Simulation summary

Task: estimate the r2SCAN result for SrO (strontium monoxide) (P63/mmc, no. 194).
Answer: highest polar longitudinal optical phonon frequency 477 cm⁻¹
When SrO (Fm-3m) is measured, the zone-centre LO phonon is 487 cm⁻¹ (approximate, from high-frequency cut-off, second-order Raman).

Task: estimate the r2SCAN and HSE06 result for EuAl3(BO3)4 (europium aluminium borate) (C2, no. 5).
Answer: highest polar longitudinal optical phonon frequency 1485 cm⁻¹